Computed values

(101) face of alpha-cristobalite SiO2 carrying 4.9 hydroxyls per square nanometre as single silanols, C atom (in C8H19HfN2O2; bonded to 2 H, N and C; one of 2 alike) of the adsorbed product of the step O-Hf(NEtMe)3* + AcOH → O-Hf(NEtMe)2(OAc)* + HNEtMe (earlier: Hf(NEtMe)4 binds at O-H and loses NEtMe as HNEtMe), coverage 0.61 per nm² by r2SCAN+rVV10 (remark: the product may have lower forms) → bond length d(C-H) 1.10 Å, bond length d(C-N) 1.46 Å, interatomic distance between bonded C atoms 1.53 Å, height along the surface normal, measured from the adsorbate-free slab's topmost heavy atom 2.1 Å
fluorinated (001) surface of monoclinic HfO2 with a bridging F coverage of 7.6 nm⁻², C atom (bonded to H, N and C; one of 2 alike) of intact adsorbed pyridine, coverage 0.95 per nm² by r2SCAN+rVV10 (remark: one of several forms of this termination; the surface is metastable, as it has a lower form) → bond length d(C-H) 1.08 Å, bond length d(C-N) 1.34 Å, interatomic distance between bonded C atoms 1.38 Å, height along the surface normal, measured from the adsorbate-free slab's topmost heavy atom 1.5 Å